Calculated properties

compound; theory; remark; result
hexagonal MoSe2 (0001) on a rhombohedral ZnPdF6 (0001) substrate; r2SCAN+rVV10 with HSE06 band edges; -; "valence band offset of MoSe2 with respect to ZnPdF6 3.48 eV; conduction band offset of MoSe2 with respect to ZnPdF6 0.977 eV"
In0.625Al0.25Ga0.125As0.3125P0.6875/AlxGa1−xAs (x = 0.0625) heterojunction, strained to Al0.25Ga0.75As (001); HSE06 with spin–orbit coupling; -; "conduction band offset of Al0.0625Ga0.9375As with respect to In0.625Al0.25Ga0.125As0.3125P0.6875 -0.0533 eV; valence band offset of In0.625Al0.25Ga0.125As0.3125P0.6875 with respect to Al0.0625Ga0.9375As -0.291 eV; calculated Eg(In0.625Al0.25Ga0.125As0.3125P0.6875) 1.71 eV; calculated Eg(Al0.0625Ga0.9375As) 1.37 eV"
In (101) deposited on PbWO4 (001); r2SCAN+rVV10; -; interface spacing 2.61 angstrom
matlockite-type PbBrF (001) covered by cubic BaF2 (110); r2SCAN+rVV10; -; "W_sep 0.229 J/m2; shortest interatomic distance across the interface 3.40 angstrom; interface dipole (ID) -0.0525 eV"
InP (110)/LaSi interface; r2SCAN with HSE06 band edges; "this method failed a lab check: a barrier's change between two contacts on one III–V crystal; this method failed a lab check: a barrier's change between two nitrides or other such compounds on Si or Ge"; "barrier height ΦBn 0.172 eV; barrier height ΦBp 1.16 eV"
GaAs1−xSbx (x = 0.5)/AlAs1−xSbx (x = 0.5) heterojunction, strained to GaAs0.5Sb0.5 (001); HSE06 with spin–orbit coupling; -; "conduction band offset of AlAs0.5Sb0.5 with respect to GaAs0.5Sb0.5 0.372 eV; valence band offset of GaAs0.5Sb0.5 with respect to AlAs0.5Sb0.5 0.441 eV; calculated Eg(GaAs0.5Sb0.5) 0.754 eV; calculated Eg(AlAs0.5Sb0.5) 1.57 eV"
cubic CdS (111)A covered by rhombohedral ZnGeO3 (0001); r2SCAN+rVV10; -; "W_sep 1.04 J/m2; shortest interatomic distance across the interface 2.30 angstrom; interface dipole (ID) 0.0478 eV"
Pm-3m TaIr3(111) on Pnma GdScO3(110), fit 2; r2SCAN+rVV10; this method failed a lab check: work of separation; W_sep 2.28 J/m2